Calculated properties

With SevenNet-0+D3(BJ) (machine-learned potential), we obtain for Ta2O5 (tantalum oxide) (Pmmn) ((100) biaxial strain, ε = +1.5%) (remark: doubtful) an energy difference ΔE with respect to the unstrained lattice of 6.345 meV per atom and an avg. in-plane stress (+ = tension) of 4.497 GPa.
Calculations on intermetallic GdRu2 (Fd-3m) ((001) biaxial strain, ε = -1.2%) with PET-OMat-S (machine-learned potential) yield an energy difference ΔE with respect to the unstrained lattice of 0.492 meV per atom and an avg. in-plane stress (+ = tension) of -0.323 GPa.
With PET-OMat-S (machine-learned potential), we obtain for Ge3Si5 (Pmm2) (+3% biaxial strain parallel to (001), zero out-of-plane strain) an energy difference ΔE with respect to the unstrained lattice of 20.29 meV per atom and an avg. in-plane stress (+ = tension) of 4.717 GPa.
Calculations on CdGa2S4 (cadmium gallium sulfide) (Fd-3m) (+1.2% strain applied along the [001] axis) with MACE-MPA-0+D3(BJ) (machine-learned potential) yield an energy difference ΔE with respect to the unstrained lattice of 0.268 meV per atom and a σ (uniaxial, tension positive) of 0.359 GPa.
Calculations on wurtzite GaN (P63mc) (+1.5% biaxial strain parallel to (0001), zero out-of-plane strain) with PET-OMat-S (machine-learned potential) yield an energy difference ΔE with respect to the unstrained lattice of 7.131 meV per atom and an avg. in-plane stress (+ = tension) of 6.232 GPa.
Calculations on A15 Nb3Ga (Pm-3n) (+3% uniaxial strain along [001]) with PET-OMAD-S (machine-learned potential) yield an energy difference ΔE with respect to the unstrained lattice of 7.472 meV per atom and a σ (uniaxial, tension positive) of 4.572 GPa.
With PET-MAD-S 1.6 (machine-learned potential), we obtain for HfZrN2 (hafnium zirconium nitride) (P-6m2) ((0001) biaxial strain, ε = -1.2%) an energy difference ΔE with respect to the unstrained lattice of 5.474 meV per atom and an avg. in-plane stress (+ = tension) of -6.284 GPa.
Calculations on TaNbC (P3m1) (+1.5% uniaxial strain along [0001]) with PET-OMAD-S (machine-learned potential) yield an energy difference ΔE with respect to the unstrained lattice of 2.802 meV per atom and a σ (uniaxial, tension positive) of 4.358 GPa.
With PET-OMAD-S (machine-learned potential), we obtain for SnSi2CGe2 (Imm2) (+1.6% strain applied along the [010] axis) an energy difference ΔE with respect to the unstrained lattice of 2.139 meV per atom and a σ (uniaxial, tension positive) of 2.281 GPa.
Calculations on Mo3P (molybdenum phosphide) (I-42m) (-1.6% strain applied along the [100] axis) with MACE-MPA-0 (machine-learned potential) yield an energy difference ΔE with respect to the unstrained lattice of 1.700 meV per atom and a σ (uniaxial, tension positive) of -2.441 GPa.
With MEAM (force field), we obtain for intermetallic MnCoNi6 (P4/mmm) ((001) biaxial strain, ε = +3%) an energy difference ΔE with respect to the unstrained lattice of 12.83 meV per atom and an avg. in-plane stress (+ = tension) of 5.925 GPa.
Calculations on InGaSb2 (P3m1) (+3.6% shear strain between [1-100] and [0001]) with SevenNet-l3i5 (machine-learned potential) yield an energy difference ΔE with respect to the unstrained lattice of 1.637 meV per atom and a shear component of the stress tensor of 0.438 GPa.
Calculations on intermetallic Mn3Co6Ga2Sn (P-3m1) (-1.2% strain applied along the [0001] axis) with CHGNet 0.3.0 (machine-learned potential) yield an energy difference ΔE with respect to the unstrained lattice of 0.716 meV per atom and a σ (uniaxial, tension positive) of -1.628 GPa.
With MACE-MPA-0 (machine-learned potential), we obtain for GaAl3O6 (R3) (+3.6% shear strain between [11-20] and [0001]) an energy difference ΔE with respect to the unstrained lattice of 4.252 meV per atom and a shear component of the stress tensor of 4.183 GPa.
Calculations on hexagonal InN ((10-10) biaxial strain, ε = +3%) with GFN1-xTB (tight binding) yield an energy difference ΔE with respect to the unstrained lattice of 12.05 meV per atom and an avg. in-plane stress (+ = tension) of 3.626 GPa.
Calculations on zinc-blende GaSb (F-43m) ((001) biaxial strain, ε = +4.5%) with PW91 yield an energy difference ΔE with respect to the unstrained lattice of 25.52 meV per atom and an avg. in-plane stress (+ = tension) of 2.973 GPa.
With PET-OMat-S (machine-learned potential), we obtain for intermetallic PtCu3Sn4 (P2/m) ((010) biaxial strain, ε = -1%) an energy difference ΔE with respect to the unstrained lattice of 1.423 meV per atom and an avg. in-plane stress (+ = tension) of -1.164 GPa.
Calculations on Al2B3N4P (Imm2) (strained +3.38% in shear between [001] and [100]) with PBE yield an energy difference ΔE with respect to the unstrained lattice of 6.435 meV per atom and a shear component of the stress tensor of 6.842 GPa.
With r2SCAN+D3(BJ), we obtain for KLiTe (potassium lithium telluride) (P4/nmm) ((001) biaxial strain, ε = +3%) an energy difference ΔE with respect to the unstrained lattice of 6.249 meV per atom and an avg. in-plane stress (+ = tension) of 1.115 GPa.
Calculations on HfZr2TiO8 (hafnium zirconium titanium oxide) (Pm) ((001) biaxial strain, ε = -1.5%) with SevenNet-l3i5+D3(BJ) (machine-learned potential) yield an energy difference ΔE with respect to the unstrained lattice of 0.252 meV per atom and an avg. in-plane stress (+ = tension) of -0.623 GPa.
Calculations on a nanosheet of In2TeSe (under an in-plane biaxial strain of -1%) with PET-OMat-S (machine-learned potential) yield an energy difference ΔE with respect to the unstrained lattice of 1.452 meV per atom and an average in-plane stress σ2D (+ tensile, − compressive) of -0.599 N/m.
Calculations on SnGeSi (Imm2) (+1.6% biaxial strain parallel to (100), zero out-of-plane strain) with GFN1-xTB (tight binding) yield an energy difference ΔE with respect to the unstrained lattice of 6.281 meV per atom and an avg. in-plane stress (+ = tension) of 2.331 GPa.
Calculations on BaCaCd4Sb4 (barium calcium cadmium antimonide) (P2/m) (+3% strain applied along the [010] axis) with PBE yield an energy difference ΔE with respect to the unstrained lattice of 4.667 meV per atom and a σ (uniaxial, tension positive) of 1.572 GPa.
With PBEsol, we obtain for NbW2Ge3Si3 (I4mm) ((100) biaxial strain, ε = -2%) (remark: doubtful) an energy difference ΔE with respect to the unstrained lattice of 13.52 meV per atom.
With PBE, we obtain for TiSiO4 (Cmmm) (+1.6% biaxial strain parallel to (010), zero out-of-plane strain) an energy difference ΔE with respect to the unstrained lattice of 9.974 meV per atom and an avg. in-plane stress (+ = tension) of 10.80 GPa.
With PET-OMAD-S+D3(BJ) (machine-learned potential), we obtain for AgCuS (silver copper sulfide) (Cmcm) (-3.6% biaxial strain parallel to (010), zero out-of-plane strain) (remark: doubtful: it relaxed to a cell whose proportions differ from the given one's by over 8%) an energy difference ΔE with respect to the unstrained lattice of 19.94 meV per atom and an avg. in-plane stress (+ = tension) of -5.645 GPa.
With PET-OMAD-S+D3(BJ) (machine-learned potential), we obtain for 2H-WSSe ((0001) biaxial strain, ε = +1%) an energy difference ΔE with respect to the unstrained lattice of 3.194 meV per atom and an avg. in-plane stress (+ = tension) of 2.863 GPa.
With PBEsol+D3(BJ), we obtain for Ga6P5As (Pmm2) ((100) biaxial strain, ε = +1.6%) an energy difference ΔE with respect to the unstrained lattice of 5.749 meV per atom and an avg. in-plane stress (+ = tension) of 2.841 GPa.
With MACE-MPA-0 (machine-learned potential), we obtain for intermetallic Gd2CoGa4Al4 (P4/mmm) (strained +2.4% in shear between [110] and [001]) an energy difference ΔE with respect to the unstrained lattice of 1.985 meV per atom and a shear component of the stress tensor of 1.448 GPa.
With PBE, we obtain for In3ScO6 (indium scandium oxide) (R3) ((0001) biaxial strain, ε = -2.25%) an energy difference ΔE with respect to the unstrained lattice of 12.74 meV per atom and an avg. in-plane stress (+ = tension) of -6.970 GPa.
With PET-OMat-S (machine-learned potential), we obtain for Ba2NbSnO6 (barium niobium tin oxide) (P4/mmm) ((110) biaxial strain, ε = +1.6%) an energy difference ΔE with respect to the unstrained lattice of 4.891 meV per atom and an avg. in-plane stress (+ = tension) of 3.211 GPa.
Calculations on Fe3NiB2 (iron nickel boride) (Fmm2) ((001) biaxial strain, ε = -1%) with PET-OMat-S (machine-learned potential) yield an energy difference ΔE with respect to the unstrained lattice of 2.304 meV per atom and an avg. in-plane stress (+ = tension) of -4.159 GPa.